Computed values

Formula & Case & Method & Remark & Relative energy referenced to the average of the two adjacent charge states (if positive, not stable at any Fermi level) [eV] \\
\hline
amorphous In-Ga-Zn oxide (In:Ga:Zn = 1:3:2) & O vacancy holding one H (charge 0; as H on metal; the missing O was bonded to 3 Ga; nearest metals Ga at 1.9 Å, Ga at 1.9 Å, Ga at 2.5 Å, Ga at 3.3 Å and Ga at 3.3 Å) & HSE & not checked against measurements; a learned potential made the glass & 0.73 \\
amorphous InGaZnO4 with a low mass density of 4.75 g cm⁻³ & O vacancy (charge +1; the missing O was bonded to 1 In and 3 Zn; nearest metals In at 2.1 Å, Zn at 2.1 Å, Zn at 2.4 Å, Zn at 3.0 Å and Zn at 3.1 Å) & HSE & not checked against measurements; a learned potential made the glass; it may ionize in a larger cell & 0.66 \\
a-InGaZnO (In:Ga:Zn = 1:2:1) & O vacancy (charge +1; the missing O was bonded to 1 In and 2 Ga; nearest metals Ga at 1.6 Å, Ga at 2.8 Å, In at 2.8 Å, In at 2.9 Å and Zn at 3.2 Å) & HSE & not checked against measurements; a learned potential made the glass & 0.54 \\
amorphous Ga-Zn-O with Ga:Zn = 1:2 & O vacancy holding one H (charge 0; as H on metal; the missing O was bonded to 1 Ga and 3 Zn; nearest metals Zn at 1.7 Å, Zn at 1.9 Å, Zn at 2.3 Å, Ga at 2.7 Å and Zn at 3.3 Å) & HSE & not checked against measurements; a learned potential made the glass & 1.07 \\
amorphous Ga-Zn oxide (Ga:Zn = 1:1) & O vacancy holding one H (charge 0; as H on metal; the missing O was bonded to 2 Ga and 1 Zn; nearest metals Ga at 1.9 Å, Ga at 1.9 Å, Zn at 2.0 Å, Ga at 3.6 Å and Ga at 3.6 Å) & HSE & not checked against measurements; a learned potential made the glass; it may ionize in a larger cell & 0.52 \\
a-InGaZnO (In:Ga:Zn = 4:2:3) & O vacancy (charge +1; the missing O was bonded to 1 In, 1 Ga and 1 Zn; nearest metals Ga at 1.7 Å, Zn at 1.9 Å, In at 2.1 Å, In at 3.2 Å and Ga at 3.3 Å) & HSE & not checked against measurements; a learned potential made the glass & 1.16 \\
amorphous In-Zn-O with In:Zn = 2:1 & O vacancy (charge +1; the missing O was bonded to 3 In; nearest metals In at 1.5 Å, In at 1.9 Å, In at 3.4 Å, Zn at 3.5 Å and In at 3.5 Å) & HSE & not checked against measurements; a learned potential made the glass; it may ionize in a larger cell & 0.15 \\
amorphous In-Ga-O with In:Ga = 1:1 & O vacancy (charge +1; the missing O was bonded to 3 Ga; nearest metals Ga at 1.8 Å, Ga at 2.5 Å, Ga at 2.7 Å, In at 3.0 Å and Ga at 3.3 Å) & HSE & not checked against measurements; a learned potential made the glass; it may ionize in a larger cell & 1.11 \\
amorphous In-Ga-O with In:Ga = 2:1 & O vacancy (charge +1; the missing O was bonded to 2 In and 1 Ga; nearest metals Ga at 1.9 Å, In at 2.0 Å, In at 2.7 Å, In at 3.3 Å and In at 3.5 Å) & HSE & not checked against measurements; a learned potential made the glass; it may ionize in a larger cell & 1.23 \\
amorphous In-Ga-O with In:Ga = 3:1 & O vacancy (charge +1; the missing O was bonded to 1 In and 2 Ga; nearest metals Ga at 1.7 Å, In at 2.1 Å, Ga at 2.4 Å, Ga at 2.7 Å and Ga at 3.5 Å) & HSE & not checked against measurements; a learned potential made the glass & 1.16 \\
amorphous Ga-Zn oxide (Ga:Zn = 5:1) & O vacancy holding one H (charge 0; as H on metal; the missing O was bonded to 3 Ga; nearest metals Ga at 1.7 Å, Ga at 1.8 Å, Ga at 2.4 Å, Ga at 3.4 Å and Ga at 3.7 Å) & HSE & not checked against measurements; a learned potential made the glass & 0.89 \\
amorphous In-Ga oxide (In:Ga = 1:2) & O vacancy holding one H (charge 0; as H on metal; the missing O was bonded to 2 In and 1 Ga; nearest metals Ga at 1.8 Å, In at 2.2 Å, In at 2.3 Å, Ga at 3.0 Å and Ga at 3.4 Å) & HSE & not checked against measurements; a learned potential made the glass & 0.18 \\
amorphous In-Ga-O with In:Ga = 1:5 & O vacancy (charge +1; the missing O was bonded to 1 In and 2 Ga; nearest metals Ga at 1.8 Å, In at 2.0 Å, Ga at 2.5 Å, Ga at 3.4 Å and Ga at 3.5 Å) & HSE & not checked against measurements; a learned potential made the glass & -0.10 \\
amorphous In-Zn-O with In:Zn = 1:3 & O vacancy holding two H (charge +1; as two H on metals; the missing O was bonded to 1 In and 3 Zn; nearest metals Zn at 1.9 Å, Zn at 2.1 Å, Zn at 2.2 Å, In at 2.4 Å and Zn at 3.0 Å) & HSE & not checked against measurements; a learned potential made the glass; the structure isn't a minimum in HSE06 & 2.25 \\
amorphous form of Ga2O3 & O vacancy (charge +1; the missing O was bonded to 3 Ga; nearest metals Ga at 1.7 Å, Ga at 2.0 Å, Ga at 2.3 Å, Ga at 3.1 Å and Ga at 3.2 Å) & HSE & not checked against measurements; a learned potential made the glass & 1.03 \\
amorphous In-Ga-Zn oxide (In:Ga:Zn = 2:1:1) & O vacancy holding one H (charge 0; as H on metal; the missing O was bonded to 3 In and 1 Zn; nearest metals Ga at 1.7 Å, In at 1.8 Å, In at 2.3 Å, Zn at 2.9 Å and In at 3.6 Å) & HSE & not checked against measurements; a learned potential made the glass & 1.35 \\
a-InGaZnO (In:Ga:Zn = 4:1:1) & O vacancy holding one H (charge 0; as H on metal; the missing O was bonded to 3 In and 1 Zn; nearest metals In at 1.9 Å, Ga at 1.9 Å, In at 2.5 Å, In at 3.0 Å and Zn at 3.0 Å) & HSE & not checked against measurements; a learned potential made the glass; the structure isn't a minimum in HSE06; it may ionize in a larger cell & 1.85 \\
amorphous In-Ga-Zn oxide (In:Ga:Zn = 1:1:2) & O vacancy holding one H (charge 0; as H on metal; the missing O was bonded to 1 In and 2 Zn; nearest metals In at 1.6 Å, Zn at 2.2 Å, Zn at 2.4 Å, Zn at 3.1 Å and Ga at 3.4 Å) & HSE & not checked against measurements; a learned potential made the glass; it may ionize in a larger cell & 0.75 \\
a-InGaZnO (In:Ga:Zn = 5:1:3) & O vacancy (charge +1; the missing O was bonded to 4 In; nearest metals In at 2.0 Å, In at 2.3 Å, In at 2.4 Å, In at 2.6 Å and In at 3.7 Å) & HSE & not checked against measurements; a learned potential made the glass; it may ionize in a larger cell & 0.45 \\